Simulation summary

Calculations on Cl6Rb3Rh (space group No. 164) with HSE06 yield a formation energy of -1.6 eV/atom.
With rev-vdW-DF2, we obtain for ordered Hf0.5Zr0.5S2 (space group No. 8) a formation energy of -1.7 eV/atom.
Calculations on Au4CuGa2Sr (space group No. 166) with BEEF-vdW (remark: doubtful: it includes the strain energy of another functional's geometry) yield a formation energy of -0.3 eV/atom.
With GGA-PBEsol, we obtain for Al8As12GaIn3 (space group No. 8) a formation energy of -0.4 eV/atom.